At the SevenNet-l3i5 (machine-learned potential) level, orthorhombic Ir2Ba2N3F3 in Fmm2, #42 (remark: doubtful: it relaxed to a cell whose proportions differ from the given one's by over 8%; without LO-TO splitting) shows a highest zone-center phonon frequency of 1204 cm⁻¹. According to DFT-PBE, ScInN2 in R-3m (at 2 GPa) (remark: without LO-TO splitting) has a highest zone-center phonon frequency of 572 cm⁻¹. According to DFT (r2SCAN), rhombohedral ordered Sn0.25Ge0.75Te in R3m, #160 (remark: without LO-TO splitting) has a highest zone-center phonon frequency of 152 cm⁻¹. At the DFT (LDA) level, tetragonal BiTaK2O6 in P4/mmm, #123 (remark: without LO-TO splitting) shows a highest zone-center phonon frequency of 748 cm⁻¹. At the MACE-MPA-0 (machine-learned potential) level, B2 AlSc (-1.5% biaxial strain in (001), no Poisson relaxation) (remark: without LO-TO splitting) shows a highest zone-center phonon frequency of 293 cm⁻¹. At the MACE-MPA-0 (machine-learned potential) level, Hf2Si2SeS in P4mm (+1% uniaxial strain along [001]) (remark: without LO-TO splitting) shows a highest zone-center phonon frequency of 290 cm⁻¹. According to PET-OMAD-S (machine-learned potential), CaCuP in P63/mmc (-3% uniaxial strain along [0001]) (remark: without LO-TO splitting) has a highest zone-center phonon frequency of 299 cm⁻¹. At the DFT-PBEsol level, Ga3As2Sb in Imm2 (-3% biaxial strain in the (100) plane) (remark: without LO-TO splitting) shows a highest zone-center phonon frequency of 284 cm⁻¹.